Computed values

When orthorhombic Ga2NSb in Pmc2_1, No. 26 is calculated with DFT (r2SCAN), the wavenumber of the lowest-lying optical phonon at the Brillouin zone centre (negative if imaginary) is 42.51 cm⁻¹.